DFT results

LaRh2B2 in No. 139; PBEsol; theoretical density 8.19 g/cm³; density of states at the Fermi level 0.32 per eV per atom
Ca3Cd2O5 in No. 166, H interstitial; the study of a defect in DD-RSH-CAM (with r2SCAN+rVV10's lattice and size correction); DD-RSH-CAM defect formation energy of the +1 hydrogen interstitial at the valence band edge (relative to gaseous H2) -2.34 eV
BaSrSiO4(1 0 0) surface in No. 62; r2SCAN; ionization potential 3.91 eV
YWN3 in No. 33; HSE06; Raman scattering efficiency of the strongest peak above 50 cm⁻¹ (HSE06) 5291.6 10⁻⁹ per cm and steradian; total Raman scattering efficiency above 50 cm⁻¹ (HSE06, LO modes excluded) 37421.7 10⁻⁹ per cm and steradian; integrated intensity of the strongest Raman mode normalized to the total spectral area, calculated with HSE06 14 %